Calculated properties

Compound	Case	Method	Remark	Result
an isolated pair of neutral P and In atoms	lowest electronic state found, relative to the separate atoms	scalar-relativistic r2SCAN	not checked against measurements	V(r = 1.2 Å) 46.79 eV; V(r = 1.3 Å) 30.77 eV; V(r = 1.4 Å) 20.04 eV; V(r = 1.5 Å) 12.72 eV; V(r = 1.6 Å) 7.719 eV; V(r = 1.8 Å) 2.090 eV
isolated neutral Te–Ba atom pair	lowest state found, referenced to the free atoms	scalar-relativistic LDA	not checked against measurements	V(r = 1.4 Å) 76.02 eV; V(r = 1.5 Å) 53.37 eV; V(r = 1.6 Å) 37.19 eV; V(r = 1.8 Å) 17.20 eV; V(r = 2 Å) 6.479 eV; V(r = 2.2 Å) 0.522 eV